Computed values

| Formula | Symmetry | Case | Method | Remark | Energy of formation [eV] |
|---|---|---|---|---|---|
| Hf2ZrSe6 | C2/m | neutral Se vacancy (next to 1 Hf and 2 Zr), 27-atom cell, from the pure elements | PBE+D3(BJ) | doubtful | 3.28 |
| CdZnSn2O6 | No. 146 | neutral tin on the zinc site (SnZn), 40-atom supercell, referenced to the pure elements | PBEsol | doubtful | 1.10 |
| ordered Ge1.5Si1.5N4 | No. 146 | neutral interstitial oxygen atom (O_i), 28-atom supercell, referenced to the pure elements | rSCAN | doubtful: it includes the strain energy of another functional's geometry | 0.64 |
| Sc2InAl2N5 | R-3m | neutral N vacancy (next to 3 Al and 3 Sc), 40-atom cell, from the pure elements | PBEsol | - | 3.56 |
| W2C | P-31m | neutral W vacancy, 27-atom cell, W-rich | PET-MAD-S 1.6 (machine-learned potential) | - | 1.98 |
| rutile-type SiO2 | - | neutral oxygen vacancy (VO), 24-atom cell, Si-rich growth conditions | PBE | doubtful: it includes the strain energy of another functional's geometry | 2.29 |
| Be24HfMn | No. 12 | neutral beryllium vacancy (VBe) (site 3 of 10), 26-atom supercell, referenced to the pure elements | PBE | - | 1.28 |
| Hf2SSe2Te | No. 6 | neutral selenium vacancy (VSe) (site 1 of 2), 24-atom supercell, referenced to the pure elements | PBE+D3(BJ) | - | 3.31 |
| ScTaH2 | No. 47 | neutral interstitial carbon atom (C_i), 32-atom supercell, referenced to the pure elements | PET-OMAD-S (machine-learned potential) | - | 0.17 |
| Al8C3Si3 | No. 1 | neutral carbon vacancy (VC) (site 3 of 3), 28-atom supercell, referenced to the pure elements | rev-vdW-DF2 | doubtful: it includes the strain energy of another functional's geometry | 1.39 |
| TiSi2O6 | No. 21 | neutral silicon vacancy (VSi), 36-atom supercell, referenced to the pure elements | PBEsol | - | 13.23 |
| WMoS4 | P-3m1 | neutral Mo-on-W antisite, 48-atom cell, from the pure elements | PBE+D3(BJ) | - | -0.20 |